Computed values

1. clean (0001) surface of ruthenium, reaction Et2S2 → C2H5S* + C2H5S* (Et2S2 = diethyl disulfide), slab cell with a surface area of 1.01 nm²: RPBE//r2SCAN+rVV10 (remark: not checked against measurements) reaction energy to the adsorbed products relative to the separated reactants (annealed surface) -3.13 eV
2. gaseous PH2(CF3), name: (trifluoromethyl)phosphine: ωB97X-D3(BJ) energy of zero-point vibrations 0.884 eV, lowest harmonic wavenumber ν̃_min 166 cm⁻¹, max. harmonic vib. freq. 2478 cm⁻¹
3. Au self-diffusion along the Σ11 (113)[1-10] symmetric tilt grain boundary in fcc Au: r2SCAN (remark: this method missed its lab check) Au monovacancy formation energy 0.44 eV, SIA formation energy of Au 1.75 eV
4. clean Si(001)-2×1, reaction Si3H8(g) → Si3H7* + H* (dissociative adsorption) at neighbouring atoms of two dimers in one row (bare Si and bare Si), 2.36 nm² cell: rev-vdW-DF2//r2SCAN+rVV10 (remark: not checked against measurements) E_ads of the unreacted molecule (negative = bound) -0.78 eV, best-site reaction energy, separated reactants to product (best of the sites found) -2.13 eV